Calculated properties

According to G0W0 with the Bethe-Salpeter equation (from r2SCAN), Zn8SbO5(BO3)2(OH)3 (C2) has a computed optical band gap (G0W0-BSE) of 0.77 eV, a lowest zero-momentum exciton energy E_X (G0W0/BSE) of 0.77 eV and a computed excitonic binding energy entering the optical bandgap of 1.66 eV.
According to G0W0 from r2SCAN, with the vacuum from r2SCAN, the (111) face of Ca2TiO4 (Pbam) (atoms: as cut) has an IP (G0W0) of 6.77 eV and an electron affinity χ at the G_0W_0 level of 1.91 eV.
At the r2SCAN level, MnAl5 (R-3c) shows an average formation energy E_f for a vacancy set of 0.64 eV.
According to r2SCAN+U, Sr15CaCo8Nb8O48 (Cm) has a volume per atom of 12 Å³ per atom.
According to r2SCAN, the (0001) face of φ-Mn3Al10 has a surface energy σ of 1.4 J m-2.
At the r2SCAN level, Ge8Se7S (P-1) shows a high-frequency dielectric constant ε_∞ (r2SCAN) of 12.39.
According to r2SCAN+U, CaPbTi2O6 (Amm2) has a volume per atom of 13 Å³ per atom.
According to r2SCAN, CaAgGa (P-6m2) has a magnetization M of 0.0 Bohr magnetons per atom.
At the r2SCAN level, H in an interstitial position (H_{i}) in Sr4Pd5Zn3 (P-6m2) shows a binding energy E_b of one inserted H atom of 0.12 eV, a change in cell volume induced by one extra hydrogen atom of 2.7 Å³ and a ΔM_tot of the cell on adding one H atom of 0.00 μ_B.
At the r2SCAN level, MgPd2Al (P4/mmm) shows a computed energy band gap of 0.0 eV.
At the r2SCAN level, a neutral O vacancy in KDyO2 (R-3m) (remark: 4f moments left out) shows a M_tot(with vacancy) − M_tot(pristine) of 0.00 μ_B.
At the r2SCAN level, the (331) face of Co2NbGa (Fm-3m) shows a surface energy σ of 2.6 J m-2.
According to r2SCAN, Sr3Al2As4 (C2/c) has a ΔE_f of -1.2 eV per atom.
According to r2SCAN+rVV10, SrSbF5 (Pbcm) has a computed energy band gap of 5.2 eV.
According to r2SCAN, IrSbTe (P213) has a bulk modulus of 133 GPa.
At the the study of a defect (r2SCAN, against HSE06's band edges) level, a substitutional Ta impurity at the Cu site (Ta_{Cu}) in Cu2ZnSiSe2S2 (C2) shows a defect formation enthalpy at mid-gap E_F under the growth conditions most favourable to the defect of 4.89 eV.